Relaxed structures from a DFT study of interstitial Be at the threading mixed (a+c) dislocation in GaN (P63mc)

They can include metastable forms and reference structures, such as a clean host or a free molecule. Learned potentials proposed many of the starting structures, and made any amorphous part.

The defect in the dipole's cell (BeGa336N336), relaxed in r2SCAN:
673
Lattice="19.2073 -19.3712 2.4399 18.9034 19.3712 -3.2153 0 0 10.3674" pbc="T T T"
N 13.796 12.03 -2.038
N 21.723 9.215 -1.767
N 17.01 11.969 -1.803
N 23.357 11.995 -1.782
N 20.204 11.976 -1.727
N 15.678 14.8 -1.707
N 18.816 14.755 -1.608
N 21.964 14.761 -1.611
Ga 28.035 7.46 -1.527
Ga 13.71 10.148 -1.482
Ga 26.452 10.171 -1.378
N 20.664 17.537 -1.4
N 17.511 17.561 -1.391
Ga 15.304 7.287 -1.349
Ga 26.613 4.719 -1.158
Ga 24.911 7.429 -1.214
Ga 16.919 10.103 -1.226
Ga 23.308 10.161 -1.174
Ga 15.412 12.924 -1.221
Ga 24.951 12.922 -1.178
Ga 18.553 7.345 -1.125
Ga 21.757 7.391 -1.085
Ga 20.13 10.128 -1.125
Ga 18.616 12.89 -1.079
Ga 21.799 12.908 -1.066
Ga 23.495 4.659 -0.959
Ga 20.325 4.615 -0.922
Ga 17.262 15.682 -0.926
Ga 20.413 15.672 -0.9
Ga 28.615 2.064 -0.826
Ga 22.279 1.875 -0.666
Ga 25.428 1.942 -0.735
Ga 19.117 18.449 -0.678
Ga 35.338 0.953 -0.614
Ga 32.169 1.213 -0.631
Ga 19.122 1.829 -0.642
Ga 27.294 -0.752 -0.445
N 32.601 4.814 -0.408
N 7.08 4.651 -0.27
Ga 12.843 0.547 -0.13
Ga 34.166 3.759 -0.126
N 10.357 4.586 -0.096
Ga 9.882 0.851 0.037
N 8.861 7.405 -0.047
Ga 3.574 0.925 0.067
Ga 6.736 0.922 0.05
N 10.53 10.203 0.135
N 29.522 4.833 0.229
Ga 16.777 -3.795 0.298
Ga 5.445 3.704 0.272
Ga 8.655 3.675 0.343
N 12.123 7.326 0.254
N 13.733 4.407 0.431
N 27.968 7.487 0.414
Ga 7.209 6.48 0.462
N 13.744 10.158 0.493
Ga 11.928 3.585 0.572
Ga 31.186 4.203 0.622
N 15.336 7.277 0.624
N 26.405 10.193 0.566
N 12.2 -4.768 0.717
N 31.801 -4.432 0.665
Ga 10.427 6.424 0.662
N 24.889 7.422 0.732
N 16.932 10.114 0.739
N 15.401 12.951 0.748
Ga 15.393 -6.586 0.817
N 26.586 4.693 0.785
N 18.569 7.328 0.838
N 20.125 10.134 0.832
N 23.284 10.171 0.776
N 24.902 12.954 0.77
N 10.645 -7.433 0.875
Ga 31.414 -6.318 0.939
N 17.12 4.505 0.929
Ga 29.592 6.636 0.861
N 21.759 7.377 0.868
Ga 12.088 9.208 0.915
N 18.596 12.914 0.881
N 21.765 12.932 0.887
N 20.354 4.583 1.037
N 23.515 4.626 0.991
Ga 13.675 6.295 1.049
Ga 28.015 9.289 1.049
N 17.177 15.718 1.036
N 33.589 -1.695 1.054
N 30.557 -1.574 1.113
N 28.72 2.004 1.139
N 20.354 15.708 1.056
N 7.559 -7.382 1.233
Ga 13.841 -4.054 1.175
Be 30.646 -3.348 1.163
N 25.507 1.876 1.222
Ga 15.29 9.165 1.24
Ga 13.727 12.023 1.193
Ga 12.277 -6.579 1.324
N 9.232 -4.661 1.265
N 35.355 1.009 1.345
N 32.142 1.193 1.331
N 15.997 1.649 1.342
N 19.155 1.785 1.317
N 22.324 1.837 1.291
Ga 26.496 6.537 1.294
Ga 24.881 9.254 1.337
N 19.056 18.492 1.276
Ga 33.372 -3.595 1.427
Ga 28.177 3.834 1.365
Ga 16.954 6.398 1.42
Ga 18.522 9.195 1.433
Ga 16.961 11.972 1.415
Ga 10.693 -9.234 1.486
N 6.179 -4.603 1.504
N 27.431 -0.872 1.516
Ga 20.189 6.45 1.55
Ga 23.368 6.483 1.507
Ga 21.724 9.226 1.464
Ga 20.178 11.975 1.501
Ga 23.352 11.995 1.452
Ga 15.507 14.779 1.53
N 11.2 -1.978 1.56
N 21.064 -0.96 1.624
N 24.235 -0.92 1.563
Ga 15.576 3.524 1.575
Ga 25.125 3.734 1.649
Ga 18.743 14.74 1.62
Ga 21.927 14.749 1.621
N 8.065 -1.842 1.689
N 14.752 -1.359 1.693
N 17.886 -1.051 1.702
Ga 18.796 3.655 1.733
Ga 21.986 3.7 1.745
Ga 9.169 -6.498 1.776
Ga 10.833 -3.816 1.846
N 4.914 -1.825 1.776
Ga 35.187 -0.878 1.787
N 12.825 0.579 1.8
N 34.11 3.799 1.808
Ga 17.445 17.527 1.832
Ga 20.619 17.515 1.828
N 23.015 -3.706 1.893
N 26.269 -3.687 1.895
Ga 32.081 -0.728 1.854
Ga 27.19 1.026 1.922
N 19.856 -3.746 1.989
N 3.6 0.949 2.022
N 6.761 0.949 2.005
N 9.896 0.893 1.988
Ga 20.792 0.914 2.046
Ga 23.966 0.952 1.993
N 23.066 -14.722 2.129
N 24.806 -6.463 2.123
Ga 7.778 -3.7 2.139
Ga 17.654 0.837 2.087
Ga 30.487 1.898 2.109
Ga 33.819 1.93 2.119
N 19.894 -14.726 2.194
N 23.26 -9.225 2.245
N 21.61 -6.488 2.156
N 16.759 -3.878 2.234
Ga 14.646 0.586 2.241
N 5.469 3.728 2.231
N 21.622 -11.982 2.264
N 24.822 -11.967 2.253
N 20.083 -9.25 2.342
N 26.481 -9.205 2.313
N 18.464 -6.537 2.349
N 28.06 -6.443 2.278
Ga 4.657 -3.685 2.272
Ga 29.032 -1.851 2.279
Ga 22.702 -1.835 2.329
Ga 25.881 -1.801 2.267
N 8.685 3.711 2.306
N 16.774 -14.671 2.382
N 18.466 -11.976 2.422
N 29.686 -3.767 2.403
Ga 19.537 -1.88 2.408
Ga 12.871 -1.388 2.399
Ga 9.708 -0.993 2.388
N 31.042 3.783 2.439
N 7.231 6.499 2.423
Ga 19.613 -18.454 2.544
Ga 16.378 -2.031 2.516
Ga 3.368 -0.917 2.51
Ga 6.531 -0.921 2.462
N 11.957 3.609 2.529
N 16.934 -9.255 2.602
Ga 21.476 -4.621 2.649
Ga 24.665 -4.582 2.588
N 10.462 6.444 2.629
Ga 21.475 -15.683 2.731
N 15.342 -11.927 2.733
Ga 27.974 -4.573 2.75
Ga 11.56 1.712 2.719
Ga 2.048 1.848 2.748
Ga 8.386 1.83 2.735
Ga 5.216 1.859 2.724
Ga 18.335 -15.686 2.84
Ga 23.229 -7.366 2.813
N 15.335 -6.559 2.756
Ga 18.376 -4.682 2.832
N 29.542 6.547 2.798
Ga 20.058 -12.923 2.936
Ga 23.219 -12.904 2.853
Ga 21.69 -10.153 2.924
Ga 24.868 -10.121 2.903
Ga 20.079 -7.411 2.926
Ga 26.434 -7.329 2.858
N 31.387 -6.375 2.884
Ga 32.685 4.657 2.854
N 12.116 9.212 2.89
N 13.786 -9.237 2.996
N 13.723 -3.775 2.992
Ga 7.099 4.626 2.952
N 13.731 6.308 3.027
N 27.971 9.25 2.989
Ga 18.546 -10.168 3.103
Ga 28.084 -10.104 3.051
Ga 10.358 4.546 3.117
Ga 16.935 -12.896 3.166
N 12.205 -11.89 3.184
Ga 16.964 -7.438 3.217
Ga 29.694 -7.29 3.193
N 26.446 6.493 3.237
Ga 8.849 7.397 3.171
N 15.313 9.177 3.21
N 13.725 12.079 3.162
N 12.214 -6.522 3.264
Ga 15.312 -4.719 3.313
N 28.091 3.746 3.309
N 24.856 9.237 3.283
Ga 15.416 -10.136 3.432
N 10.636 -9.201 3.428
N 33.183 -3.556 3.363
N 16.977 6.384 3.385
N 18.534 9.195 3.393
N 21.718 9.218 3.417
Ga 10.489 10.219 3.356
N 16.976 11.993 3.381
N 23.35 11.998 3.402
Ga 31.403 -4.485 3.505
N 15.528 3.527 3.52
Ga 29.663 4.773 3.499
N 20.178 6.429 3.506
N 23.334 6.456 3.456
Ga 12.077 7.315 3.464
N 20.188 11.985 3.458
N 15.495 14.836 3.494
Ga 13.846 -12.773 3.577
N 25.054 3.697 3.592
N 18.755 14.766 3.579
N 21.942 14.765 3.574
Ga 13.838 -7.44 3.657
N 9.108 -6.457 3.719
N 35.111 -0.831 3.743
N 18.755 3.625 3.691
N 21.933 3.661 3.698
Ga 13.759 4.43 3.663
Ga 28.033 7.46 3.66
Ga 13.684 10.171 3.704
N 10.736 -3.732 3.78
N 32.061 -0.618 3.79
Ga 15.297 7.297 3.834
Ga 26.451 10.17 3.807
N 20.642 17.538 3.783
N 17.461 17.567 3.789
Ga 12.266 -10.097 3.853
N 23.875 0.905 3.946
N 27.048 1.01 3.862
N 30.287 1.37 3.927
Ga 12.35 -4.721 3.963
N 17.6 0.794 4.036
N 20.726 0.865 3.999
Ga 26.605 4.722 4.028
Ga 24.909 7.43 3.97
Ga 16.906 10.116 3.956
Ga 23.305 10.162 4.01
Ga 15.363 12.94 3.969
Ga 24.947 12.922 4.006
Ga 10.71 -7.409 4.119
N 7.708 -3.651 4.085
N 33.825 2.055 4.068
Ga 17.074 4.56 4.141
Ga 18.548 7.351 4.058
Ga 21.754 7.392 4.098
Ga 20.124 10.134 4.058
Ga 18.595 12.897 4.107
Ga 21.79 12.91 4.118
N 4.596 -3.644 4.223
N 25.761 -1.845 4.212
N 28.89 -1.721 4.215
N 14.606 0.555 4.174
Ga 23.492 4.657 4.221
N 22.616 -1.89 4.28
Ga 33.462 -1.774 4.267
N 12.815 -1.318 4.334
N 9.646 -0.941 4.347
Ga 20.322 4.616 4.26
Ga 17.178 15.693 4.251
Ga 20.383 15.674 4.282
N 19.47 -1.939 4.362
N 6.47 -0.874 4.418
Ga 25.418 1.933 4.433
Ga 28.562 2.079 4.362
N 19.634 -18.421 4.501
Ga 7.581 -7.378 4.476
Ga 9.259 -4.684 4.51
N 24.569 -4.632 4.538
N 16.368 -2.114 4.466
N 3.309 -0.875 4.464
Ga 19.119 1.829 4.54
Ga 22.273 1.872 4.515
Ga 19.092 18.448 4.504
N 21.396 -4.671 4.598
Ga 30.28 -0.525 4.584
Ga 35.338 0.952 4.573
Ga 32.215 1.193 4.581
Ga 15.971 1.724 4.565
N 21.488 -15.66 4.685
Ga 6.165 -4.616 4.741
N 27.819 -4.578 4.695
Ga 27.258 -0.764 4.702
N 11.496 1.796 4.677
N 1.997 1.889 4.702
N 5.171 1.9 4.679
N 8.345 1.879 4.691
N 18.331 -15.654 4.79
N 23.224 -12.89 4.807
N 23.194 -7.392 4.769
N 26.418 -7.354 4.826
N 18.283 -4.748 4.776
Ga 11.145 -2.065 4.793
Ga 21.02 -0.922 4.85
Ga 24.166 -0.883 4.791
N 32.546 4.752 4.783
N 20.043 -12.91 4.886
N 21.668 -10.157 4.875
N 24.868 -10.124 4.861
N 20.023 -7.44 4.874
Ga 8.031 -1.874 4.916
Ga 14.72 -1.278 4.929
Ga 17.858 -0.99 4.924
N 7.081 4.654 4.915
N 18.501 -10.178 5.048
N 28.109 -10.099 5.02
Ga 4.878 -1.846 5.005
N 16.89 -12.892 5.109
Ga 22.959 -3.679 5.111
Ga 26.125 -3.626 5.084
Ga 12.842 0.547 5.054
Ga 34.154 3.751 5.062
N 10.356 4.59 5.088
N 8.864 7.417 5.139
N 16.886 -7.481 5.16
N 29.719 -7.275 5.172
Ga 19.828 -3.71 5.22
Ga 6.735 0.922 5.234
Ga 9.881 0.852 5.221
Ga 18.091 -17.518 5.258
N 15.185 -4.816 5.25
Ga 29.367 -3.541 5.335
Ga 3.573 0.925 5.251
N 10.533 10.25 5.331
Ga 19.943 -14.762 5.428
Ga 23.101 -14.748 5.359
N 15.347 -10.176 5.373
Ga 21.601 -6.465 5.389
Ga 24.777 -6.43 5.353
N 29.551 4.803 5.429
N 12.121 7.338 5.439
N 13.75 -12.874 5.517
Ga 21.65 -11.994 5.497
Ga 24.831 -11.974 5.479
Ga 23.262 -9.216 5.473
Ga 26.461 -9.19 5.534
Ga 27.999 -6.406 5.499
N 31.262 -4.358 5.456
Ga 16.773 -3.797 5.482
Ga 5.445 3.705 5.456
Ga 8.655 3.677 5.527
Ga 16.835 -14.742 5.617
Ga 20.105 -9.247 5.578
N 13.759 -7.483 5.597
Ga 18.48 -6.514 5.591
N 13.731 4.412 5.614
Ga 7.211 6.485 5.647
N 27.978 7.478 5.597
Ga 18.51 -12.003 5.66
N 13.741 10.176 5.672
N 26.408 10.19 5.75
N 12.202 -10.14 5.792
Ga 16.975 -9.275 5.845
Ga 11.927 3.588 5.757
Ga 10.428 6.431 5.847
N 15.332 7.284 5.805
N 12.199 -4.769 5.901
Ga 31.174 4.056 5.888
N 24.888 7.427 5.916
N 16.933 10.116 5.919
N 15.419 12.957 5.933
Ga 15.393 -11.987 5.98
Ga 15.39 -6.587 6.002
N 26.582 4.705 5.969
Ga 29.603 6.614 6.047
N 18.566 7.331 6.02
N 20.124 10.136 6.014
N 23.284 10.172 5.959
N 24.904 12.953 5.954
N 10.644 -7.435 6.058
Ga 31.287 -6.241 6.058
N 17.114 4.508 6.111
N 21.754 7.383 6.05
Ga 12.087 9.225 6.101
N 18.601 12.915 6.065
N 21.768 12.932 6.071
Ga 13.841 -9.271 6.241
N 33.468 -1.689 6.227
N 20.344 4.587 6.219
N 23.496 4.643 6.17
Ga 13.673 6.301 6.233
Ga 28.019 9.282 6.232
N 17.204 15.729 6.204
N 20.363 15.71 6.236
N 28.621 2.024 6.302
Ga 12.272 -11.932 6.426
N 7.556 -7.382 6.418
N 9.228 -4.661 6.449
Ga 13.84 -4.055 6.36
N 25.428 1.929 6.388
Ga 15.289 9.172 6.421
Ga 13.727 12.051 6.354
Ga 12.276 -6.579 6.508
N 30.274 -0.49 6.498
N 35.346 1.017 6.534
N 32.228 1.329 6.505
N 15.99 1.651 6.525
N 19.14 1.788 6.499
N 22.292 1.849 6.471
Ga 26.497 6.545 6.478
Ga 24.882 9.256 6.52
N 19.069 18.495 6.457
Ga 33.102 -3.569 6.568
N 27.156 -0.702 6.618
Ga 28.177 3.85 6.56
Ga 16.951 6.401 6.603
Ga 18.522 9.195 6.616
Ga 21.723 9.229 6.648
Ga 16.969 11.968 6.6
Ga 23.354 11.995 6.636
Ga 10.693 -9.236 6.671
N 6.17 -4.602 6.688
N 11.196 -1.979 6.743
N 24.151 -0.897 6.743
Ga 20.186 6.453 6.733
Ga 23.362 6.493 6.691
Ga 20.181 11.974 6.685
Ga 15.556 14.783 6.695
N 21.026 -0.954 6.805
Ga 15.572 3.526 6.759
Ga 25.102 3.769 6.831
Ga 18.758 14.742 6.8
Ga 21.933 14.749 6.803
N 8.061 -1.842 6.873
N 14.744 -1.361 6.875
N 17.869 -1.049 6.885
Ga 18.789 3.658 6.916
Ga 21.974 3.709 6.929
Ga 9.168 -6.498 6.96
Ga 10.831 -3.816 7.029
N 25.984 -3.633 7.023
N 4.905 -1.825 6.959
Ga 35.137 -0.873 6.965
Ga 32.083 -0.615 7.042
N 12.82 0.579 6.984
N 34.132 3.847 6.997
Ga 17.467 17.53 7.016
Ga 20.628 17.516 7.01
N 22.925 -3.702 7.067
N 28.91 -3.328 7.136
Ga 27.065 1.128 7.115
N 18.041 -17.468 7.211
N 19.82 -3.746 7.171
Ga 28.805 -1.428 7.233
N 3.597 0.949 7.206
N 6.758 0.949 7.188
N 9.893 0.893 7.172
Ga 20.771 0.919 7.23
Ga 23.921 0.972 7.176
Ga 30.337 1.448 7.173
N 23.064 -14.723 7.314
N 21.596 -6.492 7.343
N 24.785 -6.457 7.316
Ga 7.774 -3.701 7.323
Ga 17.644 0.839 7.27
Ga 33.837 1.993 7.327
N 19.889 -14.728 7.378
N 21.619 -11.985 7.448
N 24.821 -11.967 7.438
N 23.255 -9.231 7.427
N 16.743 -3.88 7.418
Ga 14.642 0.586 7.425
N 5.47 3.73 7.414
N 20.077 -9.257 7.526
N 26.476 -9.201 7.498
N 18.455 -6.543 7.534
N 28.02 -6.411 7.454
Ga 4.645 -3.685 7.455
Ga 22.649 -1.831 7.512
Ga 25.777 -1.755 7.461
N 8.685 3.712 7.49
N 16.76 -14.679 7.561
N 18.459 -11.982 7.605
Ga 19.513 -1.88 7.593
Ga 12.867 -1.387 7.582
Ga 9.705 -0.993 7.571
Ga 6.526 -0.921 7.646
N 7.235 6.505 7.607
Ga 19.611 -18.455 7.729
Ga 27.556 -4.544 7.722
Ga 16.367 -2.033 7.7
Ga 3.357 -0.918 7.693
N 11.956 3.609 7.713
N 31.059 3.766 7.708
N 16.925 -9.266 7.786
Ga 21.424 -4.626 7.837
Ga 24.521 -4.582 7.795
N 10.463 6.447 7.813
Ga 21.472 -15.684 7.915
N 15.323 -11.951 7.92
N 15.331 -6.563 7.94
Ga 11.557 1.713 7.903
Ga 2.045 1.848 7.932
Ga 8.384 1.831 7.918
Ga 5.214 1.86 7.907
Ga 18.328 -15.687 8.024
Ga 23.218 -12.905 8.037
Ga 23.215 -7.376 7.997
Ga 18.355 -4.687 8.018
Ga 32.673 4.688 8.027
N 29.541 6.554 7.982
Ga 20.054 -12.925 8.12
Ga 21.686 -10.157 8.109
Ga 24.866 -10.122 8.09
Ga 20.07 -7.418 8.111
Ga 26.422 -7.334 8.065
N 31.417 -6.242 8.058
Ga 7.1 4.63 8.135
N 12.125 9.216 8.074
Ga 28.09 -10.084 8.237
N 13.782 -9.243 8.18
N 13.718 -3.777 8.178
N 13.732 6.306 8.211
N 27.971 9.252 8.172
Ga 16.927 -12.903 8.35
Ga 18.541 -10.174 8.287
Ga 10.358 4.548 8.3
N 12.2 -11.897 8.364
Ga 16.957 -7.447 8.401
Ga 29.727 -7.208 8.383
N 12.212 -6.525 8.447
N 26.448 6.493 8.421
Ga 8.853 7.406 8.353
N 15.331 9.158 8.392
Ga 15.304 -4.724 8.499
N 33.226 -3.549 8.537
N 28.094 3.74 8.5
N 24.858 9.236 8.466
Ga 10.5 10.243 8.529
Ga 15.406 -10.152 8.615
N 10.638 -9.205 8.612
N 16.982 6.378 8.568
N 23.336 6.457 8.641
Ga 12.078 7.316 8.647
N 18.545 9.185 8.576
N 15.53 3.527 8.704
Ga 29.676 4.76 8.653
N 20.182 6.427 8.69
Ga 13.82 -12.818 8.756
Ga 13.835 -7.446 8.841
N 25.054 3.705 8.778
Ga 13.76 4.429 8.847
N 9.109 -6.458 8.902
N 35.143 -0.824 8.914
N 18.758 3.624 8.876
N 21.935 3.664 8.883
Ga 12.265 -10.107 9.038
N 10.735 -3.733 8.964
N 32.135 -0.613 8.96
Ga 12.347 -4.724 9.147
Ga 31.552 -4.395 9.082
Ga 29.379 -3.386 9.084
N 28.837 -1.504 9.143
N 23.883 0.919 9.134
N 27.054 1.042 9.081
N 30.296 1.289 9.125
N 17.603 0.795 9.22
N 20.73 0.869 9.184
Ga 10.71 -7.413 9.303
N 7.71 -3.651 9.268
N 33.816 2.064 9.285
Ga 17.077 4.556 9.326
N 4.6 -3.644 9.405
N 25.782 -1.812 9.423
N 14.607 0.555 9.357
N 19.475 -1.935 9.548
N 22.624 -1.881 9.469
Ga 33.517 -1.762 9.467
N 12.817 -1.319 9.518
N 9.648 -0.941 9.53
N 3.314 -0.875 9.646
N 6.472 -0.874 9.601
N 19.63 -18.423 9.685
Ga 7.583 -7.381 9.659
Ga 9.26 -4.686 9.693
N 27.811 -4.493 9.71
N 16.371 -2.112 9.651
Ga 15.973 1.724 9.749
N 21.406 -4.663 9.789
N 24.589 -4.603 9.755
Ga 30.369 -0.683 9.761
N 21.491 -15.659 9.869
Ga 6.168 -4.617 9.924
N 11.497 1.795 9.86
N 1.999 1.89 9.885
N 5.171 1.899 9.862
N 8.346 1.877 9.875
N 18.335 -15.651 9.973
N 23.23 -12.885 9.992
N 24.882 -10.108 10.047
N 23.207 -7.384 9.952
N 26.461 -7.313 10.025
N 18.289 -4.743 9.962
Ga 11.147 -2.066 9.977
Ga 21.027 -0.918 10.036
Ga 24.177 -0.873 9.976
N 20.049 -12.906 10.07
N 21.676 -10.151 10.06
N 20.03 -7.434 10.058
Ga 8.033 -1.875 10.1
Ga 14.723 -1.277 10.115
Ga 17.861 -0.989 10.108
N 18.509 -10.17 10.232
N 28.121 -10.083 10.203
Ga 4.882 -1.847 10.188
N 16.902 -12.874 10.292
N 16.891 -7.475 10.343
Ga 22.97 -3.668 10.308
Ga 26.189 -3.611 10.288
Ga 18.089 -17.516 10.441
N 29.775 -7.216 10.36
N 15.189 -4.814 10.436
Ga 19.834 -3.706 10.407
Ga 23.104 -14.745 10.542
Ga 24.795 -6.417 10.533
Ga 19.947 -14.76 10.611
N 15.353 -10.164 10.555
Ga 21.61 -6.46 10.572
N 13.76 -12.843 10.694
Ga 21.655 -11.99 10.681
Ga 24.837 -11.964 10.663
Ga 23.27 -9.209 10.658
Ga 26.48 -9.163 10.72
Ga 28.055 -6.283 10.662
Ga 16.851 -14.719 10.805
Ga 18.52 -11.994 10.844
Ga 20.112 -9.241 10.762
N 13.762 -7.48 10.781
Ga 18.485 -6.51 10.774
N 12.203 -10.135 10.978
Ga 16.981 -9.269 11.027
Ga 15.399 -11.974 11.157
Ga 13.843 -9.268 11.423
Ga 12.272 -11.929 11.607
N 18.042 -17.464 12.395
